Simulation summary

Nb5Se4 (I4/m), neutral Nb-on-Se antisite, 27-atom cell by optB88-vdW => DOS near E_F (about ±0.4 eV) 0.555 states/eV per atom
ZnSiAsBi (R3m), Sn substituting for As, 1 in 7 by PBEsol => DOS near E_F (about ±0.4 eV) 0.167 states/eV per atom
ZrCuSi2 (P4/nmm, tetragonal) by PBE => DOS near E_F (about ±0.4 eV) 0.347 states/eV per atom
alpha-Ti (P63/mmc) by optB88-vdW => DOS near E_F (about ±0.4 eV) 1.282 states/eV per atom